Compound & Symmetry & Case & expt. & Method & Remark & Theoretical band gap E$_g$ [eV] \\
\hline
Ti3InN & Pm-3m & -0.8% uniaxial strain along [001] & - & MS-PBEl & - & 0.00 \\
orthorhombic HNiS$_2$ & Pmn2$_1$, #31 & - & - & HSE06+D3(BJ) & - & 0.00 \\
C4H12F4O2Se2Sn2 & P-1 & - & - & rVV10 & - & 3.44 \\
cubic SnBa$_6$O$_8$ & Fm-3m, #225 & biaxial ε$_∥$ = -3%, (001) plane & - & DFT (PBEsol) & - & 1.38 \\
orthorhombic TiCa$_4$SiO$_8$ & Cmmm, #65 & - & - & vdW-DF2 & - & 2.81 \\
monoclinic SnPb$_2$MgS$_4$ & C2/m, #12 & - & - & LC-ωPBE & doubtful: the step to a band edge, which was taken from another method's bands, may not hold here & 4.55 \\
H4Pb2CuO4Br2 & P4mm & - & - & SCAN & - & 1.16 \\
rhombohedral Ga$_6$InAs$_7$ & R3, #146 & - & - & HISS & - & 1.46 \\
hexagonal In$_4$CuNi$_7$ & P-6m2, #187 & - & - & DFT-LDA & - & 0.00 \\
triclinic C$_4$H$_8$N$_{10}$O$_8$ & P-1, #2 & P = 1 GPa & - & HSE06+D3(BJ) & doubtful: the cell isn't fully relaxed & 3.82 \\
rhombohedral Pd$_3$Te$_8$ & R-3, #148 & uniaxial strain ε = +2.4% along [0001] & - & WC & - & 0.00 \\
Na3CrH6 & C2/m & - & - & PBEsol+SOC & - & 1.79 \\
cubic FeWV$_2$ & Fm-3m, #225 & - & - & HSE06 hybrid DFT & - & 0.00 \\
triclinic C$_{26}$H$_{18}$Se$_2$ & P-1, #2 & P = 0.5 GPa & - & r2SCAN meta-GGA & - & 2.00 \\
monoclinic Sc$_4$SiGeS$_2$ & P2/m, #10 & - & - & AM05 & - & 0.00 \\
tetragonal AlCu$_2$BaS$_4$ & I-42m, #121 & - & - & AM05 & - & 0.00 \\
triclinic C$_{18}$H$_{10}$S$_4$ & P-1, #2 & - & - & HSE06+D3(BJ) & - & 1.56 \\
trigonal Al$_3$Co$_5$ & P3m1, #156 & - & - & DFT-LDA & - & 0.00 \\
orthorhombic Ga$_4$SbAs$_3$ & Cmc2$_1$, #36 & - & GaAs0.75Sb0.25 (alloy, F-43m): band gap = 1.08 eV (film, 300 K, photoemission) & r²SCAN50 & - & 3.09 \\
hexagonal B$_2$Cl$_3$I$_3$ & P-6, #174 & P = 0.5 GPa & - & HSE06+D3 & - & 3.59 \\
trigonal PtSnS$_3$Te & P3m1, #156 & [11-20] axis strained by +1.6%, remaining dimensions unchanged & - & TPSS & - & 0.00 \\
rhombohedral Ga$_3$Zn$_3$Cd$_2$ & R32, #155 & under biaxial strain of +3% in the (0001) plane, other dimensions fixed & - & HSE06 hybrid DFT & - & 0.00 \\
K2CdSiSe4 & I-42m & - & - & PBE0 & - & 2.47 \\
monoclinic Hg$_2$PdK$_2$Cl$_8$ & C2/m, #12 & biaxial ε$_∥$ = +1.5%, (100) plane & - & sX-LDA & - & 3.39 \\